First-principles data

normal-density SiO₂ continuous random network generated by bond switching, reaction Si-O + NH3 → Si-NH2 + H-O of one molecule with one Si-O bond, one scissile bond of 1.63 Å selected for a low-lying transition state, with 4 O around the target Si and 2 Si around the leaving O, whose other bond is at 133° to it / rev-vdW-DF2 on r2SCAN+rVV10 geometries (remark: barely checked against measurements; the glass is a bond-switching model; probably about 0.2 eV too low, to judge by coupled cluster on molecules) / transition-state energy relative to the gas-phase molecule and pristine glass: 0.61 eV
amorphous Si₃N₄ with surface densities of 4.3 NH₂ and 4.3 NH per nm², reaction [C2H3O2]* + HfCp2Me2 → Me* + [C2H3O2]Hf(C5H5)2Me (HfCp2Me2 = bis(cyclopentadienyl)dimethylhafnium) at a full inhibitor layer of acetic acid (bound by AcOH + NH2* → C2H3O2* + NH3; 4.3 per nm²), less one molecule per cell,, 1.16 nm² surface unit cell / optB88-vdW//r2SCAN+rVV10 (remark: not checked against measurements; its edge-sharing tetrahedra may be unusually reactive; one patch of a glass that a learned potential made; the slab has a lower form) / transition-state energy relative to the separated reactants: 0.99 eV / activation energy from the adsorbed state: 2.12 eV / reaction energy with the products still adsorbed, referenced to the separated reactants: -1.75 eV / reaction energy including product desorption, relative to the separated reactants: -0.81 eV
bare Ru(0001), reaction [C2H5O]* + RuCp2 → C5H5* + [C2H5O]Ru(C5H5) (RuCp2 = bis(cyclopentadienyl)ruthenium) at a full inhibitor layer of ethanol (bound by EtOH → C2H5O* + ½ H2; 5.7 per nm²), less one molecule per cell,, 1.57 nm² cell / optB88-vdW//r2SCAN+rVV10 (remark: not checked against measurements; a lower path may exist; an inhibitor lifts off the surface, over an unknown barrier; from a constrained structure, not a true saddle) / transition-state energy relative to the separated reactants: 1.32 eV / activation energy from the adsorbed state: 2.08 eV
a-Al₂O₃ slab with 7.2 surface OH per nm², reaction [C5H7O2]* + Ru(tmm)(CO)3 → [C5H7O2]Ru(tmm)(CO)2* + CO (Ru(tmm)(CO)3 = tricarbonyl(trimethylenemethane)ruthenium) at a full inhibitor layer of acetylacetone (enol) (bound by Hacac + OH* → C5H7O2* + H2O; 3.6 per nm²), less one molecule per cell,, 1.11 nm² surface unit cell / optB88-vdW//r2SCAN+rVV10 (remark: not checked against measurements; an unconfirmed saddle; one patch of a glass that a learned potential made; the slab has a lower form) / transition-state energy relative to the separated reactants: 1.23 eV / activation energy from the adsorbed state: 1.83 eV
a-HfO₂ slab with 6.7 surface OH per nm², reaction O-H* + Hf(OtBu)4 → O-Hf(OtBu)3* + tBuOH (Hf(OtBu)4 = tetrakis(tert-butoxo)hafnium) at a full inhibitor layer of butylphosphonic acid (bound by BuPO3H2 + OH* → PC4H10O3* + H2O; 3.3 per nm²), 1.19 nm² surface unit cell / ωB97M-V//r2SCAN+rVV10 (remark: not checked against measurements; from a constrained structure, not a true saddle; one patch of a glass that a learned potential made; other bonds change too) / transition-state energy relative to the separated reactants: 5.49 eV / TS energy on the inhibited surface relative to that on the uninhibited surface, each at its best site: 7.62 eV